pristine molybdenum (110) substrate, O atom (bonded to C, and to 2 Mo of the surface) of intact adsorbed HCOOH, coverage 0.89 per nm² | r²SCAN ΔSCF on r²SCAN+rVV10 geometries (remark: not checked against measurements) | core-level O 1s binding-energy shift (relative to O bonded to C in gaseous HCOOH, after adding the adsorbate-free surface's work function): -2.94 eV | initial-state part of the O 1s shift (relative to O bonded to C in gaseous HCOOH, after adding the adsorbate-free surface's work function): 1.43 eV | final-state (screening) part of the O 1s shift (relative to O bonded to C in gaseous HCOOH, after adding the adsorbate-free surface's work function): -4.37 eV
amorphous InGaZnO_x (In/Ga/Zn molar ratio 1/4/1), Ga atom (bonded to 4 O; 2.43 Å from the defect) at interstitial H (charge -1; as a hydroxyl; nearest metals Ga at 2.4 Å, Zn at 2.6 Å, In at 2.8 Å, In at 2.9 Å and Ga at 3.2 Å) | r2SCAN (remark: such values missed their lab check; a learned potential made the glass; metals trap two of the electrons, and in HSE06 such forms are almost never as stable as charge +1) | quadrupole coupling C_Q of ⁷¹Ga: 11.1 MHz | field-gradient asymmetry η: 0.84
bare W(110), reaction NMe3 → C3H8N* + H* (by C-H scission; NMe3 = trimethylamine), 1.13 nm² cell | RPBE//r²SCAN+rVV10 (remark: r2SCAN+rVV10 missed its lab check on barriers) | activation barrier (from the adsorbed state): 0.70 eV | transition-state energy (relative to the separated reactants): 0.55 eV
low quartz (SiO2), vacancy–S complex (V_{O}–S_{O}), net spin 0 μB at charge 0 and 1 μB at charge -1 | HISS + one-dimensional multiphonon theory with HSE06 coupling (remark: the same atoms are lower as another defect; other routes probably dominate; such values missed their lab check badly, and real capture can be far faster) | direct multiphonon capture cross-section at 300 K (electron capture at charge 0): 7.1e-20 cm²
pair of neutral Ir and Pb atoms in vacuum, lowest electronic state found, relative to the separate atoms | scalar-relativistic ωB97M-V (remark: not checked against measurements; lacks spin-orbit coupling, which matters here) | interaction energy (1.2 Å apart): 155.4 eV | interaction energy (1.3 Å apart): 100.9 eV | interaction energy (1.4 Å apart): 65.48 eV | interaction energy (1.5 Å apart): 41.52 eV | interaction energy (1.6 Å apart): 25.78 eV | interaction energy (1.8 Å apart): 8.652 eV
a-Si3N4 with 4.3 NH2/nm² and 4.3 NH/nm², reaction N-H* + HfCp2Me2 → N-Hf(C5H5)2Me* + CH4 (HfCp2Me2 = bis(cyclopentadienyl)dimethylhafnium) at a full inhibitor layer of acetylacetone (enol) (bound by Hacac + NH2* → C5H7O2* + NH3; 3.4 per nm²), 1.16 nm² cell, gas at 10 Pa | transition-state theory on rev-vdW-DF2//r²SCAN+rVV10 (remark: not checked against measurements; from a constrained structure, not a true saddle; its edge-sharing tetrahedra may be unusually reactive; one patch of a glass that a learned potential made; the final products' energy is unknown; the slab has a lower form; with estimated vibrations) | log10 of the net rate per site in s⁻¹, ignoring competing reactions (150 °C): -92.8 | log10 of the net rate per site in s⁻¹, ignoring competing reactions (250 °C): -75.6 | log10 of the net rate per site in s⁻¹, ignoring competing reactions (350 °C): -64.0
3C-SiC (F-43m) with As on 3.12% of the C sites (1.5×10²¹ cm⁻³), periodic array of neutral dopants, at the undoped r2SCAN lattice, no spin-orbit coupling | r2SCAN (remark: not checked against measurements; the Fermi level is uncertain) | Fermi level above the conduction band edge: 0.576 eV
hexagonal ZrB2 (space group P6/mmm, no. 191), Ru diffusion by exchange with a vacancy, on Zr's site, paired with a vacancy of Zr | optB86b-vdW on r²SCAN geometries (remark: not checked against measurements; may not be converged with the cell's size) | solute-vacancy binding energy (positive if they attract): 0.67 eV
yttrium-doped wurtzite GaN (8.33% of cation sites), (0001) film at +3% biaxial strain, one quasi-random Ga44Y4N48 cell | r²SCAN+rVV10 (remark: not checked against measurements) | lattice constant a: 3.329 Å | lattice constant c: 5.111 Å
gas-phase electron-impact dissociative ionization MgS + e⁻ → S⁺ + Mg + 2e⁻ | PBE0-D3(BJ)//ωB97X-D3(BJ) (remark: not checked against measurements) | thermochemical threshold energy at 0 K: 12.49 eV
AlN with dual cation substitution by Zn (16.7%) and Hf (16.7%) in the layered-hexagonal (h-BN-type) phase, layers held planar, stress-free, one quasi-random Al32Zn8Hf8N48 cell | HSE06 on r²SCAN+rVV10 geometries (remark: not checked against measurements) | energy relative to the wurtzite phase: 158.8 meV per formula unit
clean (0001) surface of ruthenium, reaction RuCpEt(CO)2 → C9H9O2Ru* + H* (by C-H scission; RuCpEt(CO)2 = dicarbonyl(cyclopentadienyl)(ethyl)ruthenium) at a full inhibitor layer of (dimethylamino)trimethylsilane (bound by SiMe3(NMe2) → SiC5H14N* + ½ H2; 1.9 per nm²), 1.57 nm² cell | rev-vdW-DF2//r²SCAN+rVV10 (remark: not checked against measurements; an unconfirmed saddle; the inhibitors move aside, over an unknown barrier) | transition-state energy (relative to the separated reactants): 0.56 eV | activation barrier (from the adsorbed state): 1.02 eV | shift of the transition-state energy by the inhibitor (inhibited less uninhibited surface, each at its best site): 3.08 eV
the gas-phase reaction Zn(allyl)Cl → ZnCl + allyl | CCSD(T)//PBE0-D3(BJ) (remark: not checked against measurements; the program warned about an electronic state) | bond dissociation enthalpy at 298 K: 261.4 kJ/mol
amorphous ternary oxide containing gallium and zinc in a mole ratio of 1 to 5, Zn atom (neighbours O at 1.91, 1.94, 2.21 and 2.21 Å; nearest metal Zn at 2.81 Å; 2.09 Å from the defect) at an O vacancy (charge +1; the missing O was bonded to 4 Zn; nearest metals Zn at 2.0 Å, Zn at 2.0 Å, Zn at 2.1 Å, Zn at 2.2 Å and Zn at 2.8 Å) | LAK on r²SCAN geometries (remark: a learned potential made the glass; it may ionize in a larger cell; this form is never the stable one in HSE06) | net s spin on the atom (in its PAW sphere): 0.021 electrons | net p spin on the atom (in its PAW sphere): 0.020 electrons | net d spin on the atom (in its PAW sphere): 0.012 electrons
amorphous InGaZnO_x (In/Ga/Zn molar ratio 2/1/2), In atom (neighbours O at 2.07, 2.10, 2.14, 2.16 and 2.24 Å; nearest metal In at 3.28 Å; 3.49 Å from the defect) at an O vacancy (charge +1; the missing O was bonded to 2 In, 1 Ga and 1 Zn; nearest metals Zn at 1.9 Å, In at 2.2 Å, Ga at 2.4 Å, In at 2.6 Å and Zn at 3.1 Å) | r2SCAN (remark: not checked against measurements; a learned potential made the glass; it may ionize in a larger cell; this method's Ga and In couplings were 30 to 70% too small in two measured radicals; the isotropic part lacks core polarization; this form is never the stable one in HSE06) | isotropic ¹¹⁵In hyperfine coupling: 123 MHz | principal ¹¹⁵In hyperfine value (smallest in size): 122 MHz | principal ¹¹⁵In hyperfine value (middle in size): 123 MHz | principal ¹¹⁵In hyperfine value (largest in size): 124 MHz
a-In-Ga-Zn-O (In:Ga:Zn = 1:1:2) containing an F_i defect, at a site where it rests at charge -1 as a fluoride ion, with F bonded to In at 2.15 Å, In at 2.19 Å, Zn at 2.20 Å, In at 2.28 Å, Fermi level at the conduction band minimum, against ½F2 | HISS (remark: a learned potential made the glass; not checked against measurements; one site in one model) | formation energy (charge -1): -3.21 eV
HNMe2 adsorbed on Si0.5Ge0.5(100)-(2×1), with one Cl on each dimer atom, coverage 0.82 per nm², intact | r²SCAN+rVV10 (remark: one random arrangement of the alloy; a bond of the surface opens) | net Bader charge on the adsorbate: 0.22 e | vacuum level shift on adsorption: -1.01 eV
an adlayer of CH3CH(CH3)O on Al-terminated γ-TiAl(110), 1.37 nm² cell | rev-vdW-DF2 | work function (2.9 per nm²): 3.07 eV | mean Bader charge per adsorbate (2.9 per nm²): -1.00 e | work function (3.7 per nm²): 2.90 eV | mean Bader charge per adsorbate (3.7 per nm²): -0.99 e | work function (4.4 per nm²): 2.83 eV | mean Bader charge per adsorbate (4.4 per nm²): -0.98 e
hydroxylated m-HfO2(-111) surface (OH coverage: 2.3 nm⁻² terminal, 2.3 nm⁻² bridging), band of the O-H stretch of hydrogen-bonded OH bonded to two Hf (the lower in wavenumber of 2 such; one mode per cell) at the reacting site after the step O-H* + WF6 → O-WF5* + HF, 1.3 nm² cell | r²SCAN+rVV10 (remark: not checked against measurements; the product may have lower forms) | infrared intensity (per cell, field normal to the surface): 24 km/mol
aqueous cleavage of the Si-Si bond of SiH(OH)-SiH2 in the ring SiH(OH)(SiH2)3 (a cluster model of amorphous silicon) by water, 3 further explicit waters, in pure water, direct path with no adduct | r²SCAN-D4/SMD//B3LYP-D4 (remark: this method missed its lab check; the change with temperature is unreliable) | log10 of the Eyring rate per bond in s⁻¹ (80 °C, in pure water): 2.5 | log10 of the Eyring rate per bond in s⁻¹ (160 °C, in pure water): 2.9
gaseous SiCl3(NH2), name: aminotrichlorosilane | ωB97X-D3(BJ) | Hirshfeld charge on the Si atom: 0.38 e | least positive Hirshfeld charge on one Cl atom: -0.12 e | most positive Hirshfeld charge on one Cl atom: -0.10 e | Hirshfeld charge on the amido ligand: -0.05 e
periclase (MgO), H–B complex (H_{i}–B_{Mg}), charge 0, C3v symmetry, local vibrational mode: the 3rd highest of 4 | HSE06 at r²SCAN's lattice (remark: its lab check passed, but had no case like this) | harmonic wavenumber: 888 cm-1
hexagonal BN (space group P63/mmc, no. 194), decohesion between adjacent (0001) planes, layered hexagonal structure | r²SCAN+rVV10 (remark: this method missed its lab check; leaves out plastic flow and lattice trapping) | Griffith mode-I fracture toughness: 0.11 MPa m^0.5
aqueous equilibrium [VOF3(OH)(H2O)]⁻ ⇌ [VO2F3]²⁻ + H2O + H⁺ | LC-ωPBE-D3(BJ)/SMD//B3LYP-D4 with no outer waters and a literature proton hydration energy (remark: the same calculation in ωB97M-V/SMD missed its lab check; the method's mean absolute error on like measurements is 4.1 log units) | pKa at 25 °C: 5.8